First-principles data

Calculations on Na4Ca2SiP4 [Cc, No. 9] with r²SCAN shifted to the HSE06 gap yield a refractive index n at 34° from [100] (λ = 589 nm) of 2.84, a refractive index (589 nm, 36° from c) of 2.87 and a n_b(589 nm) of 2.93.
Calculations on Rb2GdGaSi4O12 [C2/c, No. 15] with r2SCAN meta-GGA yield a per-atom electron population of the occupied O(2p) states of 5.1 and an occupied O 2p band center relative to the valence band maximum of -2.56 eV.
Calculations on BaInSn6 [Amm2, No. 38] with r2SCAN meta-GGA yield an atomic volume of 30.4 Å^3/atom.
Calculations on Ag2MnAlSe4 [I-4, No. 82] with r²SCAN+rVV10 yield an average Bader volume of Ag of 22.7 Å^3, an average Bader volume of Mn of 14.5 Å^3, an average Bader volume of Al of 6.3 Å^3 and an average Bader volume of Se of 32.5 Å^3.
With r2SCAN meta-GGA, we obtain for In5Ga5Sn [P-6m2, No. 187] an enthalpy of formation of 0.10 eV per atom.
Calculations on Mg3PN [Pnma] with r2SCAN meta-GGA yield an effective mass of holes in the a direction of 0.38 m_0, a hole eff. mass (c direction) of 0.84 m_0 and a m_h* (∥ b) of 0.95 m_0.
With r2SCAN meta-GGA, we obtain for ZrNiIr2 [P4/mmm, No. 123] an enthalpy of formation of -0.66 eV per atom.
With r2SCAN meta-GGA, we obtain for Y6MnSn2S14 [P3, No. 143] a shear modulus G of 31.1 GPa, an elastic modulus (E) of 80.3 GPa, a Poisson's ratio σ of 0.29, a mass per unit volume of 4.17 g/cc, a K of 64.2 GPa and an elastic anisotropy index Aᵁ of 0.19.
Calculations on SrCaFe2O5 [Pna21] with r²SCAN+U yield an enthalpy of formation of -2.44 eV per atom.
With r²SCAN+rVV10, we obtain for TlSbP2S6 [P21] a stiffness coefficient c11 of 39.5 GPa, a stiffness coefficient c12 of 15.3 GPa, a stiffness coefficient c13 of 16.3 GPa, a stiffness coefficient c22 of 24.4 GPa, a stiffness coefficient c23 of 18.4 GPa and a stiffness coefficient c33 of 35.2 GPa.
With HSE06 hybrid DFT, we obtain for RaH2 [P63/mmc] a calculated VBM–CBM gap of 2.79 eV.
Calculations on TlMnSnBr5 [C2/c, No. 15] with r²SCAN+U+rVV10 yield a maximum integrated spin magnetization within an atomic sphere of 4.42 μ_B.